First-principles data

Compound	Space group	Theory	Result
Be2 S1 Se3 Zn2	#8	DFT (PBEsol)	hole mass (harmonic mean over directions) 0.364 m_e; shear modulus (Hill average) 40.63 GPa; Young's modulus (Hill average) 103.2 GPa; highest zone-centre vibration of the computed cell 529.9 cm⁻¹; energy of mixing from BeZnSe2 and BeZnS2 in the Cm structure 12.88 meV/atom; Poisson's ratio (Hill average) 0.270
Bi1 La1 O2 S1	#11	r2SCAN+D4	hole mass (harmonic mean over directions) 1.311 m_e; highest zone-centre vibration of the computed cell 460.5 cm⁻¹